According to LDA, SiGe7 in P3m1 (-4.5% uniaxial strain along [0001]) has a wavenumber of the lowest-lying optical phonon at the Brillouin zone centre (negative if imaginary) of 45.49 cm^-1.
According to SevenNet-0 (machine-learned potential), WMoO6 in P4/mmm has a wavenumber of the lowest-lying optical phonon at the Brillouin zone centre (negative if imaginary) of -230.4 cm^-1.
At the revPBE level, B2 AuMg (+3.6% uniaxial strain along [001]) shows a wavenumber of the lowest-lying optical phonon at the Brillouin zone centre (negative if imaginary) of 177.0 cm^-1.
According to MACE-MPA-0 (machine-learned potential), PbC3O8 in Cmmm has a wavenumber of the lowest-lying optical phonon at the Brillouin zone centre (negative if imaginary) of -676.4 cm^-1.
At the MACE-MPA-0 (machine-learned potential) level, TaBiP2O10 in Pm shows a wavenumber of the lowest-lying optical phonon at the Brillouin zone centre (negative if imaginary) of -491.2 cm^-1.
At the SevenNet-0 (machine-learned potential) level, CsRbPdIBr5 in Imm2 shows a wavenumber of the lowest-lying optical phonon at the Brillouin zone centre (negative if imaginary) of 16.97 cm^-1.
At the PET-OMat-S (machine-learned potential) level, MnFeNi4Pt2 in P-4m2 shows a wavenumber of the lowest-lying optical phonon at the Brillouin zone centre (negative if imaginary) of 94.75 cm^-1.
At the PET-OMat-S (machine-learned potential) level, Sr2TiMnO6 in P4/mmm (remark: not the ground state) shows a wavenumber of the lowest-lying optical phonon at the Brillouin zone centre (negative if imaginary) of -32.43 cm^-1.